{"formula": "aminated monoclinic HfO2(001), with 3.8 bridging NH2 and 3.8 bridging OH per nm², after replacing 2.8 NH2 per nm² by Cl", "case": "1.05 nm² cell", "xc": "r2SCAN+rVV10", "remark": "a rebuilt layer, which a real surface needn't reach; from a provisional projection; the starting surface has a lower form", "mean ICOHP per Cl–Hf bond, added Cl with 1 Hf neighbours [eV]": -4.94, "average Cl–Hf ICOBI of added Cl atoms coordinated to 1 Hf": 0.78}